Calculated properties

[r2SCAN] SrInClBr2 in P21/m, +2.4% biaxial strain in the (001) plane: lattice parameter along the a axis = 7.907 Å, cell length b = 4.827 Å, c lattice constant = 9.248 Å, density ρ = 3.745 g/cm3, average nearest-neighbor distance = 3.045 Å, shortest Sr–neighbor distance in the first coordination shell = 2.957 Å
[r2SCAN] TaMo4 in I4/m, no. 87, +3.6% isotropic strain within the (001) plane: lattice parameter along the a axis = 7.361 Å, c lattice constant = 3.107 Å, density ρ = 11.14 g/cm3, average nearest-neighbor distance = 2.783 Å, shortest Mo–neighbor distance in the first coordination shell = 2.773 Å, longest Mo bond length in the first coordination shell = 2.825 Å
[r2SCAN] Ba2BiSbO6 in C2/m: lattice parameter along the a axis = 10.46 Å, cell length b = 6.041 Å, c lattice constant = 6.094 Å, density ρ = 7.410 g/cm3, average nearest-neighbor distance = 2.180 Å, lattice angle β of the conventional cell = 125.3 °
[r2SCAN] InGaAl3P5 in Imm2, no. 44, -1% isotropic strain within the (001) plane: lattice parameter along the a axis = 3.888 Å, cell length b = 3.888 Å, c lattice constant = 28.08 Å, density ρ = 3.289 g/cm3, average nearest-neighbor distance = 2.382 Å, shortest P–neighbor distance in the first coordination shell = 2.361 Å